Li2RhF (R-3m) by DFT-PBEsol → calculated density 5.42 g/cm^3, electronic DOS g(EF) 0.41 per eV per atom
Fe2MoB2 (Pmc21, orthorhombic) by a learned potential, quasi-harmonic to first order, on a structure that the potential relaxed and DFT didn't → MLIP-predicted c-axis CTE at room temperature 5.9 ppm/°C
LiCu5Be(BF4)F12 (P-1) by hybrid DFT (HSE06) → calculated Eg (direct) 4.65 eV
AlAuTe2 (I-42d, tetragonal) by r²SCAN+D4 → ΔEf -0.3 eV per atom
AuNaTe (Pnma, orthorhombic) by HSE06 with spin-orbit coupling → ΔEg (smallest vertical gap minus band gap, HSE06 with SOC) 0.15 eV, SOC-induced band gap narrowing (HSE06) 0.11 eV
AgLiBr2 (I41/amd, tetragonal) by r²SCAN+rVV10 → net spin moment 0.0 Bohr magnetons per atom
IrSb3 (Im-3, cubic) by Boltzmann equation in r²SCAN → relative coherence contribution to the lattice thermal conductivity at room temperature (BTE, r2SCAN) 1 %, lattice thermal conductivity (κxx + κyy + κzz)/3 at room temperature in r2SCAN 17.3 W m-1 K-1, ratio of maximum to minimum directional lattice thermal conductivity at room temperature from the Boltzmann transport equation with the r2SCAN functional 1.00, lattice thermal conductivity along the least conductive direction at room temperature (BTE, r2SCAN) 17.26 W m-1 K-1, r2SCAN Boltzmann-equation mean phonon linewidth relative to frequency at room temperature 0.2 % [experimental value: thermal conductivity = 16 W/(m K) (skutterudite, approximate value)]
FeIr3 (Cmmm) by DFT (r2SCAN) → degree of current spin polarization (negative when minority-spin dominated) 0.0 %, smallest principal plasma frequency 4.90 eV, largest principal value of the plasma frequency tensor 7.31 eV, ρλ product 7.9 10⁻¹⁶ Ω m², best-axis ρλ product 5.8 10⁻¹⁶ Ω m², ρλ along the worst axis 10.6 10⁻¹⁶ Ω m²
CaLiAs (Pnma, orthorhombic) by hybrid DFT (HSE06) → calculated band gap Eg 1.8 eV
NdOBr (R-3m, rhombohedral) by r²SCAN+rVV10 → ΔEf -3.1 eV per atom
InBF4 (Pbcn) by r²SCAN+rVV10 → ΔEf -2.7 eV per atom
CaCl2 (Pca21, orthorhombic) by DFT (r2SCAN) → ΔEf -2.7 eV per atom [experimental value: CaCl2 (hydrophilite, Pnnm): formation enthalpy = -795.8 kJ/mol, or -2.749 eV/atom (298.15 K)]
YTlSe2 (R-3m, rhombohedral) by r²SCAN+rVV10 → maximum eigenvalue of the hole effective-mass tensor 0.44 m_e, vertical energy spacing from the valence band edge to the next band below 1.12 eV, minimum CB to CB+1 separation ΔE_min around the CBM 0.00 eV, minimum energy spacing between the highest and second-highest valence bands near the band edge 1.03 eV, splitting between the spin-up and spin-down conduction band minima 0.00 eV, energy separation between the VBM and the opposite-spin valence band edge 0.00 eV
HfBa2Te2Se2 (Pnma, orthorhombic) by r²SCAN+rVV10 → average volume per atom 36 A^3/atom
ThO2 (P-3m1, trigonal) by hybrid DFT (HSE06) → ΔEf -3.6 eV per atom [experimental value: ThO2 (Fm-3m): formation enthalpy = -1221.7 kJ/mol (298 K)]
Al4BaO7 (P-31c, trigonal), gap: G0W0 by the Bethe-Salpeter equation (on r²SCAN's bands) → Eb^BSE (lowest singlet exciton) 0.605 eV, splitting between the lowest singlet and the lowest bright exciton 0.000 meV, offset above S1 of the lowest singlet exciton that is not optically dark 0.000 meV, total oscillator strength per unit volume of the lowest-energy bright exciton 0.33 per nm³, oscillator strength f of the lowest-energy bright exciton, maximized over light polarization 0.5 per nm³, singlet–triplet exchange splitting of the lowest exciton 77.5 meV
V2Pb2O7 (P-1, triclinic) by G0W0 with spin-orbit coupling → calculated band gap Eg 3.3 eV
Ti3ZrAs2 (I4/mmm, tetragonal) by DFT (r2SCAN) → average volume per atom 17 A^3/atom
Li4LaAsI4 (I4/mmm) by r²SCAN+rVV10 → average volume per atom 31 A^3/atom
Al2ZnFe3 (C2/m, monoclinic) by DFT (r2SCAN) → largest atom-resolved magnetic moment 2.64 Bohr magnetons, volume magnetization μ0M 0.00 T, magnitude of the spin polarization at the Fermi level 0.0 %, E(lowest non-FM order) − E(FM) -91 meV per magnetic atom
LiNaBr2 (Pmc21, orthorhombic) by DFT (r2SCAN) (remark: without LO-TO splitting) → highest-frequency Γ mode without LO–TO splitting 330 cm-1
Pb7GeS8 (P213, cubic) by r²SCAN, of the electrons alone, at long wavelengths → refractive index (RI) 3.331, birefringence 0.000
spinel CdY2S4 (Fd-3m, cubic) by r²SCAN, averaged at 300 K → average hole effective mass 1.09 m_e
Pb2Cs2O3 (R-3m, rhombohedral) by r²SCAN+rVV10 → calculated density 6.55 g/cm^3, formation energy ΔEcp relative to the most competing phases 17 meV/atom, cohesive energy per atom 3.74 eV per atom
LuOAt (P21/m) by r²SCAN+D4 → calculated density 7.89 g/cm^3
InPt3 (I4/mmm, tetragonal) by DFT (r2SCAN) → 300 K resistivity of 8-nm-wide square nanowires calculated with the r²SCAN functional 22.9 μΩ·cm
Al2TiSi (I4/mmm, tetragonal) by DFT-PBEsol → ΔEf -0.4 eV per atom
SrSb2O2S2 (P-1) by r²SCAN+rVV10 with independent particles and HSE06's gap → high-frequency dielectric constant ε∞ in the independent-particle approximation 8.52, variation of the optical absorption onset with polarisation 0.49 eV, theoretical maximum solar cell efficiency for a film 500 nm thick 21.6 %, abs. coeff. (589 nm) 2.62 per μm
NbRhO4 (I41md, tetragonal) by r²SCAN+rVV10 → low-frequency dielectric constant 37
TiCuRb3S4 (C2, monoclinic) by DFT (LDA) → ΔEf -1.2 eV per atom
TaCu2LiO4 (C2/c, monoclinic) by DFT (r2SCAN) → calculated density 6.74 g/cm^3, formation energy ΔEcp relative to the most competing phases 52 meV/atom, cohesive energy per atom 5.55 eV per atom
In4K (I4/mmm, tetragonal) by DFT (r2SCAN) → electrical resistivity due to phonon scattering at room temperature in the direction of highest conductivity, calculated with r²SCAN 14.94 μΩ·cm, r2SCAN electrical resistivity anisotropy ratio (max/min) 3.81, electrical resistivity due to phonon scattering at 77 K, calculated with Ziman's formula and the r2SCAN functional 4.39 μΩ·cm, temperature coefficient of resistivity (TCR) due to electron-phonon scattering at room temperature, calculated with r2SCAN 0.341 % per K, Drude transport lifetime τtr at room temperature 11.4 fs, intraband plasma energy at the r2SCAN level 4.65 eV